Simulation summary

EV93 run on Cu2SiS3 (Cmc21), (110) surface, 16.3 Å film finished: ionization energy = 4.82 eV
WC run on monoclinic InGaAl₂O₆(001) slab (C2/c), thickness t = 10.4 Å finished: ionization energy = 6.95 eV